## bare bixbyite In2O3(111), surface In atom (bonded to 4 O, and to O of the adsorbate; 0.9 Å below the adsorbate-free surface's top heavy atom) beside adsorbed atomic O, coverage 0.56 per nm²
HSE06 ΔSCF on r2SCAN+rVV10 geometries results
remark: a bond of the surface opens
In 3d5/2 CLS relative to the substrate component: -0.27 eV

## clean InP(110) surface, surface In atom (bonded to 3 P, and to O of the adsorbate; 0.5 Å below the adsorbate-free surface's top heavy atom; one of 2 alike) beside intact adsorbed MoO2Cl2, 0.68 nm⁻² coverage
r2SCAN ΔSCF on r2SCAN+rVV10 geometries results
remark: its lab check passed, but had no case like this
In 3d5/2 CLS relative to the substrate component: 0.06 eV
In 3d5/2 BE shift from the substrate line (initial-state part only): -0.16 eV
final-state relaxation term in BE(In 3d5/2) − BE(substrate In 3d5/2): 0.22 eV

## clean InAs(110) surface, surface In atom (bonded to H and 3 As; 0.1 Å below the adsorbate-free surface's top heavy atom) beside the adsorbed product of the step H2 → H* + H* (H2 dissociates at a bond to H), 0.64 nm⁻² coverage
HSE06 ΔSCF on r2SCAN+rVV10 geometries results
remark: its lab check passed, but had no case like this; the product may have lower forms
In 3d5/2 CLS relative to the substrate component: -0.17 eV

## bare cubic TaN(100), distorted, In atom (bonded to 3 C, and to N of the surface) of intact adsorbed InMe3, coverage 0.65 per nm²
r2SCAN ΔSCF on r2SCAN+rVV10 geometries results
remark: not checked against measurements; the thin slab distorts; the surface is metastable, as it has a lower form; the slab is probably too thin, so it may be 0.4 eV off; at best metastable, as a reacted form is lower
work-function-corrected In 3d5/2 core-level shift relative to In bonded to 3 C in gaseous InMe3 (adsorbate-free surface Φ added): -2.03 eV
initial-state part of the In 3d5/2 shift (relative to In bonded to 3 C in gaseous InMe3, after adding the adsorbate-free surface's work function): 0.33 eV
final-state (screening) part of the In 3d5/2 shift (relative to In bonded to 3 C in gaseous InMe3, after adding the adsorbate-free surface's work function): -2.36 eV

## H_fcc/Ru(0001) at θ_H = 1, In atom (in a molecule with no bond to the surface; bonded to 3 C) of intact adsorbed InMe3, 0.99 nm⁻² coverage
RPBE ΔSCF on r2SCAN+rVV10 geometries results
remark: not checked against measurements; a charge-transfer final state, so the main line may lie higher
work-function-corrected In 3d5/2 core-level shift relative to In bonded to 3 C in gaseous InMe3 (adsorbate-free surface Φ added): -2.09 eV

## α-cristobalite SiO2 (101) with silanol number α_OH = 4.9 nm⁻² (single silanols), In atom (bonded to 2 C and O, and to O of the surface) of intact adsorbed InMe2(OiPr), 0.61 nm⁻² coverage
PBEsol ΔSCF on r2SCAN+rVV10 geometries results
remark: not checked against measurements; at best metastable, as a reacted form is lower
core-level In 3d5/2 binding-energy shift (relative to In bonded to O and 2 C in gaseous InMe2(OiPr)): -0.14 eV